Crystal  Space group  Case  Functional  Remark  Result
zinc blende indium(III) phosphide  F4̄3m  arsenic-vacancy pair (As_P–Va_P), lowest-energy state along the hop path  DFT (PBEsol)  a rival form or path lies close; the same calculation in r2SCAN missed its lab check  lowest principal value of the elastic dipole (positive if it expands the crystal) (charge +1, Fermi level at the valence band top) -6.2 eV; middle principal value of the elastic dipole (positive if it expands the crystal) (charge +1, Fermi level at the valence band top) -1.0 eV; highest principal value of the elastic dipole (positive if it expands the crystal) (charge +1, Fermi level at the valence band top) 0.4 eV
atomic Si adsorbed on Si-terminated Mo5Si3(110)  -  -  rev-vdW-DF2  this method missed its lab check  formation energy (against SiH4(g) and H2(g)) -0.01 eV
adsorbed Ni(CO)₄ on NiAl(110) (mixed Al/Ni termination, 22.4 Ni/nm² preadsorbed)  -  slab area 0.94 × 10⁻¹⁴ cm² per cell  r2SCAN+rVV10//rev-vdW-DF2  the same calculation in rev-vdW-DF2 missed its lab check on clean surfaces; the surface itself rearranges; may include the slab's own magnetism; an adsorbed state may be short-lived; it may split as it lands  adsorption energy (negative if bound) -3.11 eV
gas-phase ion-pair formation e⁻ + 2-C4F6 → CF3CC⁻ + CF3⁺ + e⁻  -  parent molecule: hexafluoro-2-butyne  CCSD(T)//ωB97X-D3(BJ)  not checked against measurements  thermochemical threshold energy at 0 K 10.37 eV
Cl₂ adsorbed on silicon (100)-(2×1) with one NH₂ and one H on every dimer, the NH₂ groups lined up on the same side of the row  -  intact molecule, surface coverage 0.85 nm^-2  HSE06-D3//r2SCAN+rVV10  not checked against measurements; at best metastable, as a reacted form is lower in r2SCAN+rVV10  adsorption energy (negative if bound) -0.52 eV
hydroxylated (0001) surface of α-Al₂O₃ with a bridging OH density of 15.3 nm⁻²  -  reaction O-H* + O-AlEt2* → (O)2AlEt* + C2H6 (later ligand exchange; following O-H* + AlEt3 → O-AlEt2* + C2H6; the grafted Al is bonded to one O and one OH of the surface), slab model with a 1.37 nm² lateral cell  HSE06-D3(BJ)//r2SCAN+rVV10  not checked against measurements  reaction energy (to the separated products) -0.96 eV; reaction energy (to the adsorbed products, before desorption) -1.27 eV; desorption energy of the gaseous product 0.31 eV
conversion of HF and Si(OSiH₃)₃(NHSiH₃) to SiF(OSiH₃)₃ and SiH₃(NH₂) in an aqueous medium  -  1 M undissociated species in pure water, implicit solvent only  DLPNO-CCSD(T)/CBS//B3LYP-D4 plus ωB97M-V/SMD solvation  checked against only a few measurements; the continuum hydrates HF too weakly  Gibbs energy of reaction at 25 °C -68.1 kJ/mol
bare W(110) surface  -  C atom (in C5H5; bonded to H and 2 C, and to 2 W of the surface) of the adsorbed product of the step RuCp2 → Ru(C5H5)* + C5H5*, adsorbate coverage of 0.88 per nm²  r2SCAN ΔSCF on r2SCAN+rVV10 geometries  its lab check passed, but had no case like this; the product may have lower forms  core-level C 1s binding energy (from the Fermi level, calibrated to one measured line) 284.26 eV
gaseous TaCl(NH2)⁺  -  triplet, cation of: amidochlorotantalum  ωB97X-D3(BJ)  a ground state's spin is unsure  Ta-Cl distance 2.215 Å; Ta-N distance 1.904 Å; Cl-Ta-N angle 120 degrees
anatase TiO₂(101) covered with 10.3 F per nm²  -  reaction TiCl3* + F* + HCl(g) → TiCl4* + HF(g) at a top Ti atom (originally bonded to 4 O and 2 F), periodic surface cell, 1.16 nm² in area  HSE06-D3(BJ)//r2SCAN+rVV10  not checked against measurements; a state may be metastable  reaction energy of the ligand's uptake 0.14 eV
the reaction Al(C2H5)Cl* → Al(C2H5)* + Cl* on Al-terminated RuAl(100)  -  -  r2SCAN+rVV10//rev-vdW-DF2  the same calculation in rev-vdW-DF2 missed its lab check  activation barrier from the adsorbed reactant 0.73 eV
e + CHFI₂ → F + CHI₂+ + 2e (dissociative ionization, gas phase)  -  -  B2GP-PLYP-D3(BJ)//ωB97X-D3(BJ)  this method's mean absolute error is over its lab check's limit  thermochemical threshold energy at 0 K 12.03 eV